DFT results

low-cristobalite SiO$_2$(101) surface with 4.9 F per 100 Å², etch step (*O)SiF3 + HF(g) → *OH + SiF4(g) (HF breaking the last Si-O back bond; once the site has reacted with 2 HF), cell area 1.63 nm² / rev-vdW-DF2//r2SCAN+rVV10 (remark: r2SCAN+rVV10 missed its lab check on barriers) / activation energy from the adsorbed state: 1.20 eV / relative TS energy (separated reactants = 0): 0.88 eV / reverse activation energy relative to the adsorbed products: 1.29 eV / effective activation energy E$_a$,eff (largest rise from any state to any subsequent state, desorption included): 1.20 eV